Simulation summary

Pb2HgI6 (P3m1) by PBEsol => hole conductivity effective mass (directional harmonic mean) 0.890 m_0
hexagonal Li$_2$MgPb (P6$_3$/mmc, hexagonal) by PBEsol => lowest optical-branch frequency at the BZ center (negative for an imaginary mode) -41.66 cm⁻¹